| compound | method | exothermicity of the reaction with ice [eV per molecule] | first-step mass uptake from ice [%] |
|---|---|---|---|
| Ruddlesden–Popper Ba3Zr2O7 | DFT (r2SCAN) | 0.85 | 1.5 |